Computed values

[DFT (PBEsol)] Ti6Co5Ir in No. 71, -2% strain applied along the [010] axis: atomic volume = 13.0 Å³/atom
[DFT (PBEsol)] CoRh4Ni2Cu in No. 99: atomic volume = 12.2 Å³/atom
[optB88-vdW] C5H3BrN2Se2 in No. 1, at 4 GPa: atomic volume = 12.6 Å³/atom
[DFT (PBEsol)] BaSrGeS4 in No. 11: atomic volume = 25.8 Å³/atom
[DFT (PBEsol)] NiCo6Ge in No. 187, (0001) in-plane biaxial strain of -1.5%: atomic volume = 10.5 Å³/atom
[SevenNet-0 (machine-learned potential)] KAg3CdC6N6 in No. 149: atomic volume = 22.0 Å³/atom
[DFT (PBEsol)] HfZr2N in No. 36, (010) in-plane biaxial strain of -3%: atomic volume = 16.7 Å³/atom
[LAK] YIrP in No. 187: atomic volume = 19.2 Å³/atom